Calculated properties

- Ba1 P2 Pb2 in R3m, No. 160: DFT-r2SCAN density ρ 6.55 g/cm³, E_coh per atom 3.51 eV atom⁻¹
- Cu1 Li1 O2 in C2/m, No. 12: DFT-r2SCAN density ρ 4.58 g/cm³, energy relative to the most stable decomposition products 26 meV/atom, E_coh per atom 4.04 eV atom⁻¹
- P4 Pd1 S5 in Pbca, No. 61: r2SCAN+rVV10 density ρ 2.61 g/cm³, energy relative to the most stable decomposition products 44 meV/atom, E_coh per atom 3.66 eV atom⁻¹
- B1 Ba1 F1 O3 Sn1 in Pm, No. 6: r2SCAN+rVV10 density ρ 4.87 g/cm³, energy relative to the most stable decomposition products 160 meV/atom, E_coh per atom 5.71 eV atom⁻¹
- K3OBr in Pm-3m: r2SCAN+rVV10 density ρ 2.59 g/cm³, energy relative to the most stable decomposition products 3 meV/atom, E_coh per atom 2.94 eV atom⁻¹
- Br6 Ce1 Li2 in P-31m, No. 162: r2SCAN+rVV10 density ρ 4.14 g/cm³, energy relative to the most stable decomposition products -2 meV/atom, E_coh per atom 3.58 eV atom⁻¹
- Pb1 Pd3 in Pm-3m, No. 221: DFT-r2SCAN density ρ 12.95 g/cm³, energy relative to the most stable decomposition products -64 meV/atom, E_coh per atom 4.10 eV atom⁻¹, electronic DOS g(E_F) 0.17 per eV per atom [observed: density 13.32 g/cm³ (zvyagintsevite)]
- hexagonal GSST (Ge2Sb2TeSe4): r2SCAN+D4 density ρ 5.93 g/cm³, energy relative to the most stable decomposition products 54 meV/atom
- PbIBr in R-3m: r2SCAN+rVV10 density ρ 5.92 g/cm³, E_coh per atom 2.89 eV atom⁻¹
- Mg1 O6 Sn2 W1 in R3, No. 146: DFT-r2SCAN density ρ 5.46 g/cm³, energy relative to the most stable decomposition products 74 meV/atom, E_coh per atom 5.40 eV atom⁻¹
- MoCo2Al2Ge3 in P-1: DFT-r2SCAN density ρ 7.11 g/cm³, energy relative to the most stable decomposition products 149 meV/atom, E_coh per atom 4.41 eV atom⁻¹, electronic DOS g(E_F) 0.28 per eV per atom
- GeAs in I4mm: r2SCAN+rVV10 density ρ 6.09 g/cm³, energy relative to the most stable decomposition products 118 meV/atom, E_coh per atom 3.50 eV atom⁻¹, electronic DOS g(E_F) 0.23 per eV per atom [observed: density 6.1 g/cm³ (tetragonal high-pressure phase (distorted NaCl), quenched, X-ray density)]
- Ag7 Ba1 O8 in Pm-3, No. 200: DFT-r2SCAN density ρ 7.65 g/cm³, energy relative to the most stable decomposition products 61 meV/atom, E_coh per atom 3.30 eV atom⁻¹, electronic DOS g(E_F) 0.38 per eV per atom
- IrGe in Pnma: DFT-r2SCAN density ρ 14.08 g/cm³, energy relative to the most stable decomposition products -15 meV/atom, E_coh per atom 5.84 eV atom⁻¹, electronic DOS g(E_F) 0.51 per eV per atom
- B1 F6 Lu1 in P2_1/m, No. 11: DFT-r2SCAN density ρ 4.54 g/cm³, energy relative to the most stable decomposition products 26 meV/atom, E_coh per atom 5.67 eV atom⁻¹
- Cd5 Ni3 Sr1 in I4mm, No. 107: DFT-r2SCAN density ρ 7.86 g/cm³, E_coh per atom 2.38 eV atom⁻¹, electronic DOS g(E_F) 0.613 per eV per atom
- Na1 O3 Ta1 in R-3, No. 148: DFT-r2SCAN density ρ 6.53 g/cm³, energy relative to the most stable decomposition products 28 meV/atom, E_coh per atom 6.38 eV atom⁻¹ [observed: Na1 O3 Ta1 (perovskite type, Pnma): density 7.119 g/cm³ (X-ray cell volume)]
- Li3Ce3RuSi2 in Amm2: DFT-r2SCAN density ρ 5.04 g/cm³, energy relative to the most stable decomposition products 81 meV/atom, E_coh per atom 3.99 eV atom⁻¹, electronic DOS g(E_F) 0.54 per eV per atom
- Lu2 Re1 Tc3 in P6_3/mmc, No. 194: DFT-r2SCAN density ρ 12.99 g/cm³, energy relative to the most stable decomposition products 9 meV/atom, E_coh per atom 6.12 eV atom⁻¹, electronic DOS g(E_F) 0.97 per eV per atom
- Pd2 Sb1 Sc1 in Fm-3m, No. 225: DFT-r2SCAN density ρ 8.90 g/cm³, E_coh per atom 4.54 eV atom⁻¹, electronic DOS g(E_F) 0.324 per eV per atom
- C1 Hf4 N3 in R-3m, No. 166: DFT-PBEsol density ρ 13.70 g/cm³, electronic DOS g(E_F) 0.27 per eV per atom
- WMoSe2S2 in P-6m2: r2SCAN+D4 density ρ 7.15 g/cm³, energy relative to the most stable decomposition products 43 meV/atom
- Ca5 P2 Sb6 in C2/m, No. 12: DFT-r2SCAN density ρ 4.20 g/cm³, E_coh per atom 3.27 eV atom⁻¹
- CsBa2Al2H11 in I4/mmm: DFT-r2SCAN density ρ 3.24 g/cm³, energy relative to the most stable decomposition products -4 meV/atom, E_coh per atom 2.80 eV atom⁻¹